an isolated pair of neutral He and Nb atoms, lowest electronic state found, spin-unrestricted / scalar-relativistic r²SCAN / Nα − Nβ at R = 0.7 Å 5 / Nα − Nβ at R = 0.8 Å 5 / Nα − Nβ at R = 0.9 Å 5 / Nα − Nβ at R = 1 Å 5 / Nα − Nβ at R = 1.1 Å 5 / Nα − Nβ at R = 1.2 Å 5
an isolated pair of neutral Ta and Ir atoms, lowest electronic state found, spin-unrestricted / scalar-relativistic PBE0 (remark: unlike r2SCAN's) / Nα − Nβ at R = 0.45 Å 0.00 / Nα − Nβ at R = 1.6 Å 2
Ti–Fe pair (neutral atoms, isolated), most stable electronic state found within the spin-unrestricted approach / scalar-relativistic r²SCAN / Nα − Nβ at R = 0.2 Å 4 / Nα − Nβ at R = 0.25 Å 0.00 / Nα − Nβ at R = 0.3 Å 0.00 / Nα − Nβ at R = 0.35 Å 0.00 / Nα − Nβ at R = 0.4 Å 2 / Nα − Nβ at R = 0.45 Å 2
Co–Cs pair (neutral atoms, isolated), most stable electronic state found within the spin-unrestricted approach / scalar-relativistic r²SCAN / Nα − Nβ at R = 1.5 Å 0.00 / Nα − Nβ at R = 1.6 Å 0.00 / Nα − Nβ at R = 1.8 Å 2 / Nα − Nβ at R = 2 Å 2 / Nα − Nβ at R = 2.2 Å 2 / Nα − Nβ at R = 2.4 Å 2
an isolated pair of neutral Rb and Cd atoms, lowest electronic state found, spin-unrestricted / scalar-relativistic CCSD(T) (remark: unlike r2SCAN's) / Nα − Nβ at R = 0.4 Å 1 / Nα − Nβ at R = 0.5 Å 1
Be–Cs pair (neutral atoms, isolated), most stable electronic state found within the spin-unrestricted approach / scalar-relativistic r²SCAN / Nα − Nβ at R = 0.125 Å 3 / Nα − Nβ at R = 0.15 Å 3 / Nα − Nβ at R = 0.2 Å 3 / Nα − Nβ at R = 0.25 Å 3 / Nα − Nβ at R = 0.3 Å 3 / Nα − Nβ at R = 0.35 Å 3
an isolated pair of neutral Ti and Nb atoms, lowest electronic state found, spin-unrestricted / scalar-relativistic ωB97M-V (remark: unlike r2SCAN's) / Nα − Nβ at R = 1.6 Å 3
an isolated pair of neutral P and Y atoms, lowest electronic state found, spin-unrestricted / scalar-relativistic r²SCAN / Nα − Nβ at R = 1.8 Å 0.00 / Nα − Nβ at R = 2 Å 0.00 / Nα − Nβ at R = 2.2 Å 0.00
Ar–Rb pair (neutral atoms, isolated), most stable electronic state found within the spin-unrestricted approach / scalar-relativistic Hartree-Fock (remark: unlike r2SCAN's) / Nα − Nβ at R = 0.9 Å 3
an isolated pair of neutral C and Zn atoms, lowest electronic state found, spin-unrestricted / scalar-relativistic r²SCAN / Nα − Nβ at R = 0.125 Å 0.00 / Nα − Nβ at R = 0.15 Å 0.00 / Nα − Nβ at R = 0.2 Å 0.00 / Nα − Nβ at R = 0.25 Å 0.00 / Nα − Nβ at R = 0.3 Å 0.00 / Nα − Nβ at R = 0.35 Å 0.00
V–I pair (neutral atoms, isolated), most stable electronic state found within the spin-unrestricted approach / scalar-relativistic Hartree-Fock (remark: unlike r2SCAN's) / Nα − Nβ at R = 0.3 Å 2 / Nα − Nβ at R = 0.35 Å 2 / Nα − Nβ at R = 1 Å 4 / Nα − Nβ at R = 1.2 Å 6 / Nα − Nβ at R = 1.4 Å 6
Cd–Xe pair (neutral atoms, isolated), most stable electronic state found within the spin-unrestricted approach / scalar-relativistic r²SCAN (remark: spin-contaminated, so the true ground state's may differ) / Nα − Nβ at R = 0.6 Å 2
Ne–Nb pair (neutral atoms, isolated), most stable electronic state found within the spin-unrestricted approach / scalar-relativistic LDA (remark: unlike r2SCAN's) / Nα − Nβ at R = 1.4 Å 3 / Nα − Nβ at R = 1.5 Å 3
an isolated pair of neutral B and Lu atoms, lowest electronic state found, spin-unrestricted / scalar-relativistic LDA (remark: unlike r2SCAN's) / Nα − Nβ at R = 0.2 Å 2 / Nα − Nβ at R = 0.3 Å 0.00
Cl–Bi pair (neutral atoms, isolated), most stable electronic state found within the spin-unrestricted approach / scalar-relativistic r²SCAN / Nα − Nβ at R = 0.8 Å 2 / Nα − Nβ at R = 0.9 Å 2 / Nα − Nβ at R = 1 Å 2 / Nα − Nβ at R = 1.1 Å 2 / Nα − Nβ at R = 1.2 Å 2 / Nα − Nβ at R = 1.3 Å 2
N–Nb pair (neutral atoms, isolated), most stable electronic state found within the spin-unrestricted approach / scalar-relativistic r²SCAN / Nα − Nβ at R = 1.3 Å 2 / Nα − Nβ at R = 1.4 Å 2 / Nα − Nβ at R = 1.5 Å 2